DFT results

## Pb6Cd2TeSSe6 (I4mm)
WC results
remark: doubtful: it includes the strain energy of another functional's geometry
ΔH$_{mix}$ relative to Pb$_3$CdSSe$_3$ (P4mm) and Pb$_3$CdTeSe$_3$ (P4mm): 5.001 meV/atom